With HSE06 hybrid DFT, we obtain for Pb5S2Se3 (space group I4/mmm) (+3% biaxial strain in the (001) plane, other dimensions held) a nearest-neighbor distance averaged over all atoms of 3.010 Å, a min. Pb–1NN distance of 2.930 Å and a maximum first-shell Pb–neighbour separation r_max of 3.140 Å.

Calculations on PrAlSe2 (space group Pm) (on the lattice of PrGaSe2) with DFT (PBEsol) yield a nearest-neighbor distance averaged over all atoms of 2.621 Å and an avg. NN distance at the Al site (3 neighbors) of 2.567 Å.

Calculations on La4P3Se (space group I4/mmm) (same cell size and shape as Y4P3Se) with r2SCAN meta-GGA yield a nearest-neighbor distance averaged over all atoms of 2.830 Å and an avg. NN distance at the La site (6 neighbors) of 2.848 Å.

With r2SCAN meta-GGA, we obtain for MgIr2Ga (space group P4/mmm) ((100) in-plane biaxial strain of +1.5%, no out-of-plane cell relaxation) a nearest-neighbor distance averaged over all atoms of 2.646 Å, a min. Mg–1NN distance of 2.646 Å and a maximum first-shell Mg–neighbour separation r_max of 2.672 Å.

With r2SCAN meta-GGA, we obtain for Ga4Al3PAs6 (space group R3m) (same cell size and shape as In4Al3PAs6) a nearest-neighbor distance averaged over all atoms of 2.540 Å and an avg. NN distance at the Ga site (4 neighbors) of 2.555 Å.

With r2SCAN meta-GGA, we obtain for Ta2O5 (space group Cmmm) ((010) in-plane biaxial strain of +2.4%, no out-of-plane cell relaxation) a nearest-neighbor distance averaged over all atoms of 1.963 Å, a min. Ta–1NN distance of 1.913 Å and a maximum first-shell Ta–neighbour separation r_max of 2.198 Å.

Calculations on CaPt2BP (space group I4mm) (same cell size and shape as CaCo2BP) with r2SCAN meta-GGA yield a nearest-neighbor distance averaged over all atoms of 2.256 Å and an avg. NN distance at the Pt site (4 neighbors) of 2.383 Å.

Calculations on Li2BaSbP (space group I4mm) (same cell size and shape as Li2BaAsP) with r2SCAN meta-GGA yield a nearest-neighbor distance averaged over all atoms of 2.694 Å and an avg. NN distance at the Sb site (5 neighbors) of 2.648 Å.

With r2SCAN meta-GGA, we obtain for Cu2Pt3 (space group P-3m1) (on the lattice of Cu2Al3) a nearest-neighbor distance averaged over all atoms of 2.465 Å and a first-shell ⟨d⟩ at the Pt site of 2.668 Å.

With r2SCAN meta-GGA, we obtain for InGaB2N4 (space group I-42m) ((110) in-plane biaxial strain of +1.6%, no out-of-plane cell relaxation) a nearest-neighbor distance averaged over all atoms of 1.765 Å, a min. Ga–1NN distance of 1.957 Å and a maximum first-shell Ga–neighbour separation r_max of 1.967 Å.

Calculations on Cs5AgCl4 (space group I4/mmm) (uniaxial strain ∥ [001]: +1.6%, transverse dimensions constant) with HSE06 hybrid DFT yield a nearest-neighbor distance averaged over all atoms of 3.541 Å, a min. Ag–1NN distance of 3.586 Å and a maximum first-shell Ag–neighbour separation r_max of 3.853 Å.

Calculations on BeZnSn2P2As2 (space group P1) (same cell size and shape as BeZnGe2P2As2) with HSE06 hybrid DFT yield a nearest-neighbor distance averaged over all atoms of 2.222 Å and an avg. NN distance at the Sn site (4 neighbors) of 2.487 Å.

With r2SCAN meta-GGA, we obtain for ZrTiO4 (space group C2) ((001) in-plane biaxial strain of +3%, no out-of-plane cell relaxation) a nearest-neighbor distance averaged over all atoms of 1.934 Å, a min. O–1NN distance of 1.846 Å and a maximum first-shell O–neighbour separation r_max of 2.267 Å.

Calculations on Ba3SrTa2O9 (space group P-3m1) (+2.4% biaxial strain in the (10-10) plane, other dimensions held) with HSE06 hybrid DFT yield a nearest-neighbor distance averaged over all atoms of 2.174 Å, a min. Sr–1NN distance of 2.436 Å and a maximum first-shell Sr–neighbour separation r_max of 2.468 Å.

Calculations on SrAlInSnO6 (space group R3) ((11-20) in-plane biaxial strain of +2%, no out-of-plane cell relaxation) with r2SCAN meta-GGA yield a nearest-neighbor distance averaged over all atoms of 2.049 Å, a min. In–1NN distance of 2.111 Å and a maximum first-shell In–neighbour separation r_max of 2.282 Å.

Calculations on hafnon (HfSiO4) (uniaxial strain ∥ [110]: -3%, transverse dimensions constant) with r2SCAN meta-GGA yield a nearest-neighbor distance averaged over all atoms of 1.690 Å, a min. O–1NN distance of 1.612 Å and a maximum first-shell O–neighbour separation r_max of 1.612 Å.

With r2SCAN meta-GGA, we obtain for In3GaP3As (space group Pmm2) (same cell size and shape as In3GaP3Sb) a nearest-neighbor distance averaged over all atoms of 2.527 Å and an avg. NN distance at the As site (4 neighbors) of 2.651 Å.

Calculations on Nb6PtGa (space group Pm-3) (on the lattice of Mo6PtGa) with r2SCAN meta-GGA yield a nearest-neighbor distance averaged over all atoms of 2.544 Å and an avg. NN distance at the Nb site (14 neighbors) of 2.885 Å.

Calculations on Ti4Ru (space group I4/m) (same cell size and shape as Zr4Ru) with r2SCAN meta-GGA yield a nearest-neighbor distance averaged over all atoms of 2.766 Å and an avg. NN distance at the Ti site (12 neighbors) of 3.129 Å.

With r2SCAN meta-GGA, we obtain for MnGa (space group Cmcm) (+3.6% shear strain between [100] and [010]) a nearest-neighbor distance averaged over all atoms of 2.545 Å, a min. Mn–1NN distance of 2.545 Å and a maximum first-shell Mn–neighbour separation r_max of 3.067 Å.

Calculations on ZrNiCu4 (space group F-43m) (on the lattice of ZrAuCu4) with r2SCAN meta-GGA yield a nearest-neighbor distance averaged over all atoms of 2.574 Å and an avg. NN distance at the Ni site (16 neighbors) of 2.899 Å.

With r2SCAN meta-GGA, we obtain for Hf2Al (space group P63/mmc) (on the lattice of Nb2Al) a nearest-neighbor distance averaged over all atoms of 2.708 Å and a first-shell ⟨d⟩ at the Hf site of 2.936 Å.

With r2SCAN meta-GGA, we obtain for In3Ga2P3Sb2 (space group R3m) (uniaxial strain ∥ [1-100]: +3%, transverse dimensions constant) a nearest-neighbor distance averaged over all atoms of 2.544 Å, a min. P–1NN distance of 2.376 Å and a maximum first-shell P–neighbour separation r_max of 2.619 Å.

Calculations on Al4N3P (space group Cm) (+1.5% shear, axes [010] and [100]) with HSE06 hybrid DFT yield a nearest-neighbor distance averaged over all atoms of 1.954 Å, a min. P–1NN distance of 2.187 Å and a maximum first-shell P–neighbour separation r_max of 2.230 Å.

With r2SCAN meta-GGA, we obtain for Zr2TiCu (space group P4/mmm) ((100) in-plane biaxial strain of +3%, no out-of-plane cell relaxation) a nearest-neighbor distance averaged over all atoms of 2.956 Å, a min. Cu–1NN distance of 2.913 Å and a maximum first-shell Cu–neighbour separation r_max of 3.191 Å.

With r2SCAN meta-GGA, we obtain for V2Cu3Ir3 (space group P-6m2) (same cell size and shape as V2Ru3Ir3) a nearest-neighbor distance averaged over all atoms of 2.648 Å and an avg. NN distance at the Cu site (12 neighbors) of 2.678 Å.

With DFT (PBEsol), we obtain for FeGa2Si (space group P6_3/mmc) (same cell size and shape as FeAl2Si) a nearest-neighbor distance averaged over all atoms of 2.401 Å and an avg. NN distance at the Ga site (11 neighbors) of 2.619 Å.

With r2SCAN meta-GGA, we obtain for YCoAl5 (space group P4/mmm) (uniaxial strain ∥ [100]: +3%, transverse dimensions constant) a nearest-neighbor distance averaged over all atoms of 2.620 Å, a min. Al–1NN distance of 2.451 Å and a maximum first-shell Al–neighbour separation r_max of 3.032 Å.

With r2SCAN meta-GGA, we obtain for Ga2AlNAs2 (space group P3m1) (same cell size and shape as In2AlNAs2) a nearest-neighbor distance averaged over all atoms of 2.294 Å and a first-shell ⟨d⟩ at the Ga site of 2.265 Å.

Calculations on alpha-quartz GeO2 (space group P3_121) (uniaxial strain ∥ [1-100]: +1.6%, transverse dimensions constant) with r2SCAN meta-GGA yield a nearest-neighbor distance averaged over all atoms of 1.743 Å, a min. O–1NN distance of 1.743 Å and a maximum first-shell O–neighbour separation r_max of 1.749 Å.

With DFT (PBEsol), we obtain for NbPdSi (space group Pnma) (same cell size and shape as HfPdSi) a nearest-neighbor distance averaged over all atoms of 2.537 Å and an avg. NN distance at the Nb site (15 neighbors) of 3.015 Å.

Calculations on La2PTe (space group P4/mmm) (same cell size and shape as La2AsTe) with r2SCAN meta-GGA yield a nearest-neighbor distance averaged over all atoms of 3.170 Å and an avg. NN distance at the P site (6 neighbors) of 3.173 Å.